First-principles data

orthorhombic Sn2PbSrO6 (Imm2, orthorhombic), neutral oxygen vacancy defect (Vac_O) (site 2 of 3), 30 atoms/cell / DFT (LDA) / calculated maximum gap around the Fermi energy 0.810 eV / calculated highest occupied to lowest unoccupied eigenvalue gap 0.810 eV